When Na2VS2F (space group C2/m) (+1.12% shear strain between [010] and [100]) is calculated with HISS (remark: doubtful), the theoretical band gap is 2.46 eV.
When rhombohedral Mo<sub>2</sub>Ti<sub>2</sub>Nb<sub>3</sub> (space group R-3m, no. 166) is calculated with RPA@r2SCAN, the ΔH<sub>f</sub> is -0.03 eV atom⁻¹.